According to PBEsol, CuAgCo2 [P-6m2] has a magnetization M of 0.81 μB per atom.
According to r2SCAN+D3(BJ), Ga4TeSe2S [P3m1] (remark: doubtful: it includes the strain energy of another functional's geometry) has a formation energy per atom of -0.62 eV atom⁻¹.
At the SevenNet-l3i5 (machine-learned potential) level, ordered Mg0.25Cd0.75O [Cm] shows a formation energy per atom of -1.39 eV atom⁻¹.
At the PBE level, LiLaO2 [P3m1] shows a mass density of 4.367 g cm⁻³, an average nearest-neighbor distance of 2.201 Å, a cell length a of 4.094 Å, a cell parameter along the c axis of 4.657 Å and an average Li-site bond length (5 nearest neighbors) of 2.352 Å.
At the PBE+D3 level, In8Se5S3 [P3m1] shows a hole effective mass mh* harmonically averaged over directions of 0.199 m0.
According to PET-OMat-S (machine-learned potential), Ni2CoFe [Cmmm] (remark: without LO-TO splitting) has an ω_max(Γ) of 295 cm⁻¹.
At the PBE level, Al10CoW [R-3] shows a V/N of 15.1 A^3/atom.
According to SCAN, ReMoTe4 [P-6m2] (P = 4 GPa) has a density of states N(E) averaged over approximately EF ± 0.2 eV of 0.568 states/eV per atom.